DFT results

Ba2Cu2Cd2S5 (C2/m) by DFT-r2SCAN → V/N 23.2 Å³ per atom